Simulation summary

Compound & System & Theory & Remark & Result \\
\hline
α-cristobalite SiO$_{2}$(101) slab bearing 4.9 single silanols (≡Si-OH) per square nanometer of surface & band of the Si-O stretch of OH bonded to Si (mixed with the motion of the slab's own bonds; one mode per cell) at the reacting site before the step O-SiH2I* + H2O → O-SiH2(OH)* + HI (earlier: SiH2I2 binds at O-H and loses I as HI), 1.6 nm² cell & rev-vdW-DF2 & such values missed their lab check in r2SCAN+rVV10 & band position (harmonic approximation) 912 cm^-1 \\
otherwise hydrogen-covered silicon (110) face & band of the Si-H stretch of SiH bonded to three Si (one mode per cell) at the reacting site before the step SiH2Cl* → SiH* + HCl(g) (at two bonded surface atoms (Ge-SiH2Cl and Ge-H)), 1.3 nm² cell & r²SCAN+rVV10 & - & band position (harmonic approximation) 2133 cm^-1; anharmonic wavenumber estimated from a Morse potential 2053 cm^-1; harmonic wavenumber with deuterium substituted for hydrogen 1534 cm^-1 \\